Formula  Symmetry  System  Theory  Remark  Result
monoclinic W₃NbO₈  P2/m, No. 10  -  DFT (LDA)  -  density of states within about 0.4 eV of the Fermi level 0.361 states/eV per atom
trigonal TaSiCSn  P3m1, No. 156  -  DFT (r2SCAN)  -  density of states within about 0.4 eV of the Fermi level 0.654 states/eV per atom
orthorhombic Mo₃VS₈  Pmm2, No. 25  biaxially strained by +1% in the (010) plane, cell otherwise fixed  PBE+D3(BJ)  -  density of states within about 0.4 eV of the Fermi level 0.241 states/eV per atom; energy relative to the unstrained cell 2.909 meV/atom; mean in-plane stress, positive in tension 2.654 GPa
cubic MnS₂  Pa3̄, No. 205  in the MnSe₂ lattice  DFT (PBEsol)  doubtful  density of states within about 0.4 eV of the Fermi level 0.855 states/eV per atom
cubic MoSe₂  Pa3̄, No. 205  pressurized to 3 GPa  WC  -  density of states within about 0.4 eV of the Fermi level 0.679 states/eV per atom; spin polarisation near the Fermi level -9.93 %; largest spin moment on one atom 1.327 μB
Pb3Ge7C2  Cm  on the lattice of Sn3Ge7C2  DFT (r2SCAN)  -  density of states within about 0.4 eV of the Fermi level 0.219 states/eV per atom
rhombohedral Li₂Mn₃VO₈  R3̄m, No. 166  -  DFT (r2SCAN)  -  density of states within about 0.4 eV of the Fermi level 0.393 states/eV per atom; spin polarisation near the Fermi level 53.80 %; largest spin moment on one atom 3.169 μB
hexagonal TaNb₅N₆  P6̄2m, No. 189  +1.6% isotropic strain within the (0001) plane  AM05  -  density of states within about 0.4 eV of the Fermi level 0.227 states/eV per atom